Calculated properties

compound	symmetry	functional	plasma energy [eV]	Fermi velocity v_F (rms) [×10⁵ m/s]	electrical resistivity times electron MFP [×10⁻¹⁶ Ω m²]	min. plasma freq. [eV]	largest principal plasma frequency [eV]	best-axis ρλ [×10⁻¹⁶ Ω m²]
orthorhombic AuScTe2	Amm2, orthorhombic	r2SCAN+rVV10	4.90	11.3	23.3	0.40	6.14	14.7